Simulation summary

According to TASK, BaSb2Ga2O7 (R32) has a harmonic mean of the directional hole effective masses of 1.539 m_e.
At the DFT-HSE06 level, the (001) surface of RbNaMgO2 (C2/c) (9.3 Å film) shows a CBM depth below vacuum of 1.35 eV.
At the DFT-PBEsol level, a neutral In antisite on the As site in ordered InP$_{0.5}$As$_{0.5}$ (P3m1) (36-atom cell) shows a density of states within about 0.4 eV of the Fermi energy of 0.351 states/eV per atom.
At the DFT-r2SCAN level, a neutral vacancy on the Nb sublattice in ZrNbRh$_6$ (P6$_3$/mmc) (48-atom cell, from the pure elements) shows a formation enthalpy of 5.27 eV.
At the mBEEF level, W substituting for Nb in Ti2NbAl3 (P-3m1) (1 in 6) shows a density of states within about 0.4 eV of the Fermi energy of 0.591 states/eV per atom.
According to AM05, the LaRuCo$_2$ (11-20) surface (R3m) (6.2 Å film) has a density of states within about 0.2 eV of the Fermi energy of 1.493 states/eV per atom, a spin polarization near the Fermi level of -44.51 % and a largest single-site spin moment (m$_{max}$) of 1.554 μB.
At the PET-MAD-S 1.6 (machine-learned potential) level, the ScPd$_2$Sn (10-10) surface (P6$_3$/mmc) (3.9 Å film) shows a surface formation energy of 1.69 J/m^2.
According to DFT-PBEsol, a Pt substitutional on Cu in Ti$_2$CuSn (P4/mmm) (1 in 8) has a density of states within about 0.4 eV of the Fermi energy of 1.012 states/eV per atom.